Computed values

PdAu2Sn4 in R-3m, No. 166 / r2SCAN (remark: metallic, and in good metals electrons carry most of the heat) / B/G: 5.09 / compressional wave velocity: 3.26 km s⁻¹ / transverse sound velocity: 1.29 km s⁻¹ / average elastic wave velocity vm: 1.46 km s⁻¹ / Debye temperature (ΘD): 153 K / lower limit of lattice thermal conductivity: 0.40 W/m-K
C12H28N12O2 in P-1, No. 2 / r2SCAN+rVV10 / energy above hull (E_hull): 260 meV atom⁻¹ / E_coh per atom: 4.19 eV per atom / density: 1.42 g/cm3